According to DFT (r2SCAN), cubic ScAg2In [#225] (crystal structure from r2SCAN) has a product ρλ of resistivity and mean free path (constant mean free path) of 15.4 ×10⁻¹⁶ Ω m².